Computed values

| Formula | Case | Functional | TS distance between the Ga and Ge atoms that become bonded [Å] | TS distance between the Cl and H atoms that become bonded [Å] | TS bond length of the Ge–H bond that is cleaved [Å] | TS bond length of the Ga–Cl bond that is cleaved [Å] | Lower bound on the imaginary frequency of the transition state [cm^-1] |
|---|---|---|---|---|---|---|---|
| (2×1) phase of H-covered Ge(001) | reaction GaCl3(g) + H* → GaCl2* + HCl(g) (exchange with a surface group; the two bonds swap partners) at a surface Ge atom, A = 2.56 nm² per surface cell | r2SCAN+rVV10 | 2.53 | 1.62 | 1.93 | 2.40 | 778 |